DFT results

r²SCAN gives V_O defect in the interface region of Al2SiO5 on GaN(0001) (0.8 Å into the amorphous Al2SiO5 from interface 1, the Ga face, (0001), of GaN against Al2SiO5, total charge 0, reaction: the O vacancy + H2 → 2 H on its cations) (remark: one path at one site in one model; not checked against measurements) an apparent reaction barrier measured from the isolated neutral site and gaseous H2 of 1.31 eV and a formation energy of the final state from the neutral site and gas-phase H2 of 0.12 eV. r2SCAN+rVV10 predicts that an O vacancy near the SiO2/strained-Si0.5Ge0.5(001) interface, strain set by Si (5.7 Å into the amorphous SiO2 from interface 1, total charge 0, reaction: Si-Si + H2 → Si-H + H-Si) (remark: one path at one site in one model; not checked against measurements) has an apparent reaction barrier measured from the isolated neutral site and gaseous H2 of 2.15 eV and a formation energy of the final state from the neutral site and gas-phase H2 of -1.22 eV. r2SCAN+rVV10 predicts that an O vacancy near the interface of SiO2 on relaxed Si0.25Ge0.75(001) (0.1 Å into the Si0.25Ge0.75 from interface 1, total charge 0, reaction: Si-Si + H2 → Si-H + H-Si) (remark: one path at one site in one model; may include a change elsewhere in the stack; not checked against measurements) has an apparent reaction barrier measured from the isolated neutral site and gaseous H2 of 2.22 eV and a formation energy of the final state from the neutral site and gas-phase H2 of 0.25 eV.